Calculated properties

| formula | symmetry | case | method | remark | result |
|---|---|---|---|---|---|
| ordered In<sub>0.75</sub>Al<sub>0.25</sub>N | P3m1, No. 156 | - | GW (G0W0@PBE) | - | theoretical band gap 0.74 eV |
| Ti4Al2CN | P-3m1 | - | GGA-PBEsol | - | density of states within about 0.2 eV of the Fermi level 0.439 states/eV per atom |
| sodium metaniobate | R3c, No. 161 | +2.4% biaxial strain in the (0001) plane | GGA-PBEsol | - | energy relative to the unstrained cell 9.084 meV/atom; mean in-plane stress, positive in tension 5.196 GPa |
| WMoSe4 | - | sheet | r²SCAN | - | electron affinity 3.89 eV |
| niobium(IV) sulfide | P-3m1, No. 164 | - | rev-vdW-DF2 | - | density of states within about 0.2 eV of the Fermi level 0.574 states/eV per atom; mean Fermi velocity 4.590 10⁵ m/s; shear modulus (Hill average) 35.37 GPa; Young's modulus (Hill average) 85.53 GPa; elastic constant C11 165.2 GPa; elastic constant C12 33.84 GPa |
| CuCdGaO<sub>3</sub> | P3m1, No. 156 | at 4 GPa | AM05+U | - | volume 10.7 Å³ per atom |
| RuCoPd<sub>2</sub>Si<sub>8</sub> | P2/m, No. 10 | - | PET-OMat-S (machine-learned potential) | doubtful: it relaxed to a cell whose proportions differ from the given one's by over 8% | lowest optical phonon at the zone centre (negative if imaginary) 62.39 cm⁻¹ |
| Bi2NiAlO6 | P4/mmm | - | SevenNet-l3i5 (machine-learned potential) | - | volume 11.0 Å³ per atom |
| CaMn4O8 | R-3m | -0.5% biaxial strain in the (0001) plane | GGA-PBEsol | - | magnetic moment 0.77 μB per atom |
| ThFe<sub>4</sub>Al<sub>8</sub> | I4/mmm, No. 139 | - | GGA-PBEsol | - | density of states within about 0.4 eV of the Fermi level 0.585 states/eV per atom; spin polarisation near the Fermi level -27.24 %; shear modulus (Hill average) 93.38 GPa; Young's modulus (Hill average) 228.1 GPa; elastic constant C11 297.7 GPa; elastic constant C12 51.87 GPa |
| Ba<sub>2</sub>YPaO<sub>6</sub> | Fm-3m, No. 225 | at 5 GPa | HSE | - | theoretical smallest direct gap 5.685 eV |
| InGaSeTe | Fmmm | - | PET-MAD-S 1.6 (machine-learned potential) | - | energy relative to the Ima2 order -0.744 meV/atom |
| ordered Si<sub>0.5</sub>Ge<sub>0.5</sub> | R-3m, No. 166 | +3% uniaxial strain along [11-20] | GGA-PBE | - | lowest optical phonon at the zone centre (negative if imaginary) 82.06 cm⁻¹ |
| HfRuNiSi<sub>2</sub> | I-4m2, No. 119 | - | RPBE | - | density of states within about 0.2 eV of the Fermi level 0.452 states/eV per atom |
| TaSSe | - | sheet, on the lattice of MoSSe | optB88-vdW | - | density of states within about 0.2 eV of the Fermi level 0.830 states/eV per atom |
| TiGeO<sub>4</sub> | Cmmm, No. 65 | +2% biaxial strain in the (100) plane, other dimensions held | PBE+U | - | theoretical smallest direct gap 1.066 eV |